## Ti2CoOs (Fm-3m, no. 225)
r2SCAN results
volume per atom: 14 Å³ per atom

## LiYS2 (R-3m, no. 166)
a calculation of effective masses (r²SCAN on HSE06's structure, without spin-orbit coupling) results
⟨m_h*⟩: 0.97 m_e
electron density-of-states effective mass: 1.23 m_e
minimum directional electron effective mass: 0.46 m_e
maximum directional electron effective mass: 0.56 m_e
energy separation to the next conduction band at the CBM: 3.34 eV
m*_DOS,h: 2.70 m_e

## NiAs-type VP, non-spin-polarized
r2SCAN results
density: 5.12 g/cm³
atomization energy per atom: 4.92 eV per atom
total DOS at the Fermi energy: 0.606 per eV per atom
measured: VP (P63/mmc): density 5 g/cm³ (specific gravity)

## LiAl(TeO3)2 (P21/c, no. 14)
r2SCAN results
magnetic moment: 0.0 μB per atom